First-principles data

| Compound | Symmetry | System | Method | Remark | Result |
|---|---|---|---|---|---|
| the aqueous cleavage of the Si-N bond of Si(NH2)(OH)2-N(SiH3)2 (a cluster model of silicon nitride) by OH⁻ | - | 3 further explicit waters, etchant at 1 mol/L, associative path | PBE0-D3(BJ)/SMD//B3LYP-D4 | this method missed its lab check | free energy of the Si–N bond-breaking transition state TS4 relative to the isolated reactants at 25 °C 45.4 kJ mol⁻¹; product-complex free energy at 25 °C, referenced to the free reactants -24.6 kJ mol⁻¹ |
| (CH3)3CNH2 adsorbed on N/Ti-terminated TiN(100) | - | - | optB88-vdW//rev-vdW-DF2 | the same calculation in rev-vdW-DF2 missed its lab check | ΔE_ads (negative for stable adsorption) -1.19 eV; formation energy referenced to gas-phase CH4, NH3 and H2 1.41 eV |
| W | Im-3m | randomly placed interstitial N atoms, 6.0 per 100 lattice sites | PBEsol | - | volumetric mass density 19.2 g/cm³; (V − V_perfect)/V_perfect at equal number of lattice sites (uncertainty ≥ 0.5 pp) 2.9 % |
| (101) surface of α-cristobalite SiO2 with a single-silanol density of 4.9 nm⁻² | - | O atom (in a molecule with no bond to the surface; bonded to H and C; donating an H bond to O) of intact adsorbed CF3COOH, adsorbate coverage of 0.61 per nm² | r2SCAN on r2SCAN+rVV10 geometries | - | ground-state QTAIM charge of O -1.22 e; final-state Bader charge of O, including the core-hole charge -0.74 e; Bader electron gain ΔN of the adsorbate in response to core ionization (overestimates the transferred charge) 0.11 |
| gas-phase dissociation HNsBu2 → CH3CH2CHNHCH(CH3)CH2CH3 + CH3 | - | parent molecule: di-sec-butylamine | ωB97M-V//ωB97X-D3(BJ) | not checked against measurements | bond dissociation energy at 0 K 3.42 eV |
| rock-salt magnesia | - | point defect F_O, charge +1, atom: Mg with 5 O at 2.01 to 2.08 Å and 1 F at 2.21 Å, 2.2 Å from the defect | PBEsol ΔSCF on r2SCAN geometries | such values missed their lab check, which had only other elements; the frozen core may make Mg's shifts 10 to 20% too large | E_B(Mg 2p) − E_B(Mg 2p, perfect crystal) 0.72 eV |
| Zn-on-Al substitutional defect near the amorphous Al2O3/amorphous InGaZn4O7 heterointerface | - | 5.2 Å into the amorphous Al2O3 from interface 1, at a site bonded to 4 O, Fermi level at the VBM of amorphous InGaZn4O7, against hcp Zn and fcc Al | r²SCAN | one site in one model; not checked against measurements | formation energy of the 0 charge state 5.59 eV; formation energy of the -1 charge state 5.75 eV |
| gas-phase reaction RuCp(dmpd) + NH3 → RuCp(NH2) + Hdmpd | - | dmpd: 2,4-dimethylpentadienyl | PBE0-D3(BJ) | - | magnitude of the imaginary frequency at the transition state 952 cm-1; d(N-H) of the breaking bond in the transition state 1.440 Å; d(Ru-C) of the breaking bond in the transition state 3.460 Å; forming C-H bond length in the transition state 1.274 Å; forming Ru-N bond length in the transition state 2.067 Å |
| wurtzite GaN containing 8.33 at.% scandium relative to total cations | - | (0001) thin film under 0% biaxial strain, one quasirandom Ga44Sc4N48 supercell | r2SCAN+rVV10 | not checked against measurements | v_L along c at constant D 7.86 km s⁻¹ |
| wurtzite AlN | P63mc | Ca on Al's site, net spin 2 μB at charge +1 and 1 μB at charge 0 | HISS + one-dimensional multiphonon theory with HSE06 coupling | such values missed their lab check badly, and real capture can be far faster | direct multiphonon-emission cross section for valence-band hole capture at 300 K, q = 0 5.9e-15 cm² |
| the gas-phase reaction TiCl4 → TiCl3 + Cl | - | - | r2SCAN+rVV10//PBE0-D3(BJ) | - | heat of reaction, ΔH, at 298 K 406.1 kJ mol⁻¹ |
| the reaction Sc(N(CH3)2)2* → Sc(CH3NCH2)(N(CH3)2)* + H* on Al/Sc-terminated Al3Sc(111) | - | - | harmonic transition-state theory on RPBE//rev-vdW-DF2 | - | log10 k_f(200 °C) in s⁻¹ 4.5; log10 k_f(300 °C) in s⁻¹ 6.0; log10 k_f(400 °C) in s⁻¹ 7.1; log₁₀(k_−1/s⁻¹), reverse step, per site with θ = 1 for each reacting adsorbate, T = 300 °C 6.5 |
| gas-phase dissociative electron attachment e⁻ + AlMe(NCO) → Al(NCO)⁻ + CH3 | - | - | B2GP-PLYP-D3(BJ)//ωB97X-D3(BJ) | not checked against measurements | reaction threshold energy from thermochemistry at 0 K 1.31 eV |
| breaking of the Si–H bond in SiHF2-H by aqueous HF2⁻ | - | microsolvated by 3 extra waters, 1 mol/L etchant, associative route | r2SCAN-D4/SMD//B3LYP-D4 | this method missed its lab check; no saddle was found, so a constrained structure stands in for it; in ωB97M-V/SMD it lies below a neighboring minimum, so is no barrier from that side | Gibbs free energy of the first transition state (Si-F bond formation) relative to the separated reactants at 25 °C 23.4 kJ mol⁻¹ |
| CaF2-type cobalt disilicide | - | point defect Li_Co | RPBE | not checked against measurements | elastic dipole P, with P_ij = P δ_ij (positive for expansion of the host) 4.3 eV |
| amorphous Al2O3 film surface with an areal OH density of 7.2/nm² | - | inhibitor layer of butyltrihydroxysilane (bound by Si(nBu)(OH)3 + OH* → SiC4H11O3* + H2O), 1.11 nm² periodic slab model | ωB97M-V//r2SCAN+rVV10 | r2SCAN+rVV10 missed its lab check on layers' densities and losses; one patch of a glass that a learned potential made; sensitive to the site; the slab has a lower form | reaction energy per newly adsorbed molecule as the surface density rises from 0 to 0.9 molecules/nm² -1.50 eV; reaction energy per newly adsorbed molecule as the surface density rises from 0.9 to 1.8 molecules/nm² -1.08 eV; reaction energy per newly adsorbed molecule as the surface density rises from 1.8 to 2.7 molecules/nm² -1.08 eV; reaction energy per newly adsorbed molecule as the surface density rises from 2.7 to 3.6 molecules/nm² -0.99 eV; reaction energy per newly adsorbed molecule as the surface density rises from 3.6 to 4.5 molecules/nm² -0.16 eV |
| hexagonal lanthanum(III) oxide | - | point defect Al_La, charge -1, spin 1/2, about Cs symmetry, nucleus: O with 4 La at 2.32 to 2.43 Å, 2.43 Å from the atom with the most spin, mean of 2 alike | HSE06 | the cell is far too small for this state | isotropic ¹⁷O hyperfine constant A_iso -2.07 MHz; anisotropic part b of the ¹⁷O hyperfine interaction (A∥ = a_iso + 2b) -3.90 MHz; nuclear quadrupole coupling constant of ¹⁷O 0.94 MHz; nuclear quadrupole coupling asymmetry η 0.79; integrated spin magnetization in the atom's Voronoi volume 0.075 electrons; N_p↑ − N_p↓ in the atom's PAW sphere 0.015 electrons |
| gas-phase dissociative ionization e⁻ + Cu(NMe2) → Cu + NMe2⁺ + 2 e⁻ | - | - | CCSD(T)//ωB97X-D3(BJ) | not checked against measurements; a ground state's spin is unsure; the ion is taken intact, though it has a lower isomer | reaction threshold energy from thermochemistry at 0 K 11.04 eV |
| pristine Ru(0001) | - | O atom (bonded to C and Si) of intact adsorbed Si(OEt)4, adsorbate coverage of 0.99 per nm² | PBEsol ΔSCF on r2SCAN+rVV10 geometries | its lab check passed, but had no case like this; the hole is probably overscreened in this small cell; a charge-transfer final state, so the main line may lie higher | Fermi-referenced O 1s XPS binding energy calibrated to a single measured peak 533.60 eV |
| a-InGaZnO4 (cooling rate 3 K/ps) | - | O vacancy (charge +1; the missing O was bonded to 1 In, 1 Ga and 2 Zn; nearest metals In at 1.7 Å, Ga at 2.0 Å, Zn at 2.3 Å, Zn at 2.6 Å and Ga at 3.5 Å) | r²SCAN | not checked against measurements; a learned potential made the glass; this form is never the stable one in HSE06 | In, Ga and H hyperfine-induced ESR width (SD of the full spectrum about its centre) 646.5 mT; standard deviation of the full EPR spectrum due to In, Ga and H hyperfine splittings excluding the largest-contributing nucleus 7.1 mT; spin delocalization (participation ratio, fraction of the ~170-atom cell) 0.027 |
| 3R-molybdenum(IV) sulfide | R3m | point defect As_i | HSE06 | a lower state may be missing; a charge may not be stable; a further charge may be stable; this method missed its lab check | maximum stable charge state 3 e |
| single Cu adatom at an A-type step on Cu(111) with Si in every other edge site | - | - | transition-state theory on PBEsol with r2SCAN+rVV10's prefactor | the same calculation in r2SCAN+rVV10 missed its lab check on barriers; the added element's arrangement is assumed | per-path rate constant for hopping along the foot of the step at 25 °C 130000 s⁻¹; per-path rate constant for hopping along the foot of the step at 100 °C 4.1e+06 s⁻¹; per-path rate constant for hopping along the foot of the step at 250 °C 2.2e+08 s⁻¹; per-path rate constant for hopping along the foot of the step at 400 °C 2e+09 s⁻¹ |
| clean Ge(001)-2×1 at an in-plane strain of +1.5% | - | reaction SiH4(g) → SiH3* + H* (dissociative adsorption) at the two atoms of one dimer (bare Ge and bare Ge), 2.64 nm² simulation cell | rev-vdW-DF2//r2SCAN+rVV10 | not checked against measurements | adsorption energy prior to reaction, negative for binding -0.29 eV; energy of reaction, from isolated reactants to product -1.17 eV |
| bond cleavage in Mo(NH2)Cl3* yielding Mo(NH)Cl3* and H* on the Mo/N-terminated (001) facet of β-phase Mo2N | - | - | harmonic transition-state theory on rev-vdW-DF2 | this method missed its lab check on barriers; the program warned about an electronic state | log₁₀(k_−1/s⁻¹), reverse step, per site with θ = 1 for each reacting adsorbate, T = 300 °C 1.9 |